Computed values

[r²SCAN-D4//ωB97X-D3(BJ)] the gas-phase dissociative ionization e⁻ + HNC → CN + H⁺ + 2 e⁻, parent molecule: hydrogen isocyanide: thermochemical threshold energy at 0 K = 18.30 eV
[r²SCAN-D4//ωB97X-D3(BJ)] fragmentation of a free Rh(PF3) molecule into Rh⁺ + PF3⁻ by inelastic electron scattering (remark: not checked against measurements; an atom's spin-orbit lowering may be too small): thermochemical threshold energy at 0 K = 10.20 eV
[PBE0-D3(BJ)//ωB97X-D3(BJ)] electron ionization of gaseous CF3CH2CH3 with neutral loss of CF3CH2 to leave CH3⁺ and 2 free electrons, parent molecule: 1,1,1-trifluoropropane: thermochemical threshold energy at 0 K = 13.87 eV
[ωB97M-V//ωB97X-D3(BJ)] gas-phase negative ion formation via e⁻ + BF2Cl → BF2 + Cl⁻ (remark: not checked against measurements): thermochemical threshold energy at 0 K = 1.73 eV
[PBE0-D3(BJ)//ωB97X-D3(BJ)] gas-phase dissociative electron attachment e⁻ + Ti(vinyl)4 → Ti(vinyl)3 + C2H3⁻ (remark: not checked against measurements): thermochemical threshold energy at 0 K = 2.01 eV
[PBE0-D3(BJ)//ωB97X-D3(BJ)] gas-phase negative ion formation via e⁻ + BF2Br → BF2 + Br⁻ (remark: not checked against measurements): thermochemical threshold energy at 0 K = 1.09 eV
[ωB97M-V//ωB97X-D3(BJ)] gas-phase negative ion formation via e⁻ + SiH(NiPr2) → Si(NiPr2) + H⁻ (remark: not checked against measurements): thermochemical threshold energy at 0 K = 2.51 eV
[ωB97M-V//ωB97X-D3(BJ)] gas-phase dissociative attachment (e + CH2NH2 → CH2⁻ + NH2), parent molecule: aminomethyl radical (remark: not checked against measurements): thermochemical threshold energy at 0 K = 3.75 eV